DFT results

Compound & Symmetry & System & Functional & Remark & Result \\
\hline
dissociation of GeCl2(OH)2⁺ into GeCl2(OH) and OH⁺ in the gas phase & - & - & ωB97M-V//ωB97X-D3(BJ) & not checked against measurements & ΔE_diss(0 K) 6.03 eV \\
diamond-cubic Ge & Fd-3m & Se on Ge's site, neutral & HSE & rough, as its electronic state depends on the k-points; the force constants are rough & Se self-force constant along the softest principal axis 5.5 eV/Å²; middle eigenvalue of the on-site force-constant matrix of Se 5.5 eV/Å²; maximum principal value of the onsite force-constant tensor Φ_ii of the selenium atom 6.6 eV/Å² \\
Langmuir–Hinshelwood step cyclo[CCHCHCHCHCH](a) + O(a) → cyclo[CCCHCHCHCH](a) + OH(a) over Ru(0001) & - & - & harmonic transition-state theory on rev-vdW-DF2 & this method missed its lab check on barriers & log10 of the forward rate coefficient in s⁻¹ per surface site at 200 °C, for unit coverages of the reactants -5.4; log10 of the forward rate coefficient in s⁻¹ per surface site at 300 °C, for unit coverages of the reactants -2.2; log10 of the forward rate coefficient in s⁻¹ per surface site at 400 °C, for unit coverages of the reactants 0.1; log10 of the reverse rate constant in s⁻¹ at 300 °C, per site at unit coverages 6.7 \\
Ta at the Mo(110)/TiN(111) coincidence interface with Ti-terminated TiN & - & interfacial solute density of one atom per 0.98 nm², 14:13 surface cells in coincidence at 0.8°, TiN side strained by 0.2% and -2.7% & r²SCAN & this method missed its lab check; an idealized interface, with no sites tried inside the TiN & change in ideal work of separation per segregant atom, Rice-Wang thermodynamic model, segregant on the Mo fracture surface (negative if embrittling) -0.09 eV; change in ideal work of separation per area, solute remaining on the Mo surface -0.01 J m⁻² \\
zinc-blende BP & F-43m & interstitial As, charge -1 & HSE06 (partly with r²SCAN force constants) + T-matrix & not checked against measurements; from a small supercell, whose images affect the defect strongly & resonance frequency for phonon scattering 4.1 THz \\
reaction Al(N(CH3)2)(CH3)2* → Al(N(CH3)2)(CH3)* + CH3* on Mo(111) & - & - & rev-vdW-DF2 & this method puts whole depositions too far uphill & ΔE of reaction with adsorbates at infinite separation 0.03 eV \\
free pair of neutral magnesium and indium atoms & - & lowest state found, E(AB) − E(A) − E(B) & scalar-relativistic r²SCAN & not checked against measurements & E_int at R = 0.5 Å 1126.1 eV; E_int at R = 0.6 Å 644.9 eV; E_int at R = 0.7 Å 396.9 eV; E_int at R = 0.8 Å 256.7 eV; E_int at R = 0.9 Å 164.0 eV; E_int at R = 1 Å 103.4 eV \\
dissociative electron attachment to gas-phase Mo(C2H4)(CO)3 producing Mo(CO)3⁻ and C2H4 & - & - & PBE0-D3(BJ)//ωB97X-D3(BJ) & not checked against measurements & thermodynamic energy threshold E_thr at 0 K 0.06 eV \\
W (wolfram) & Im-3m, cubic & N interstitial at the 1/2⟨111⟩ edge dislocation, Burgers vector b = 1/2⟨111⟩, ξ = ⟨112⟩, glide on (110), linear defect density of 1 per 7.7 Å & GGA-PBEsol & the same calculation in r2SCAN missed its lab check & dislocation binding energy E_b (E_b > 0 means attraction) 2.15 eV \\
a-SiO2 (4.1 OH/nm²) & - & band of the O-H stretch of hydrogen-bonded OH bonded to Si (the higher in wavenumber of 2 such; one mode per cell) at the reacting site after the step O-H* + O-Hf(C5H5)(NMe2)2* → (O)2Hf(C5H5)(NMe2)* + HNMe2 (earlier: HfCp(NMe2)3 binds at O-H and loses NMe2 as HNMe2), 1.5 nm² surface cell & GGA-PBEsol & not checked against measurements; one small patch, and a learned potential made the glass; the product may have lower forms & out-of-plane IR intensity per cell 26 km/mol \\
solution-phase equilibrium [NbOF3(OH)(H2O)]⁻ ⇄ [NbOF3(OH)2]²⁻ + H⁺ (solvent: water) & - & - & LC-ωPBE-D3(BJ)/SMD//B3LYP-D4 with no outer waters and a literature proton hydration energy & the same calculation in ωB97M-V/SMD missed its lab check; the method's mean absolute error on like measurements is 4.1 log units & acid ionization constant (pK_a) at 25 °C 13.3 \\
bare RuAl(110) surface & - & reacted SiCl2 (split into ClSi (on Al and Ru) and Cl (on Al and Ru)), coverage = 1.00/nm2 & r²SCAN on r²SCAN+rVV10 geometries & other products may be lower & post-adsorption work function φ 5.02 eV \\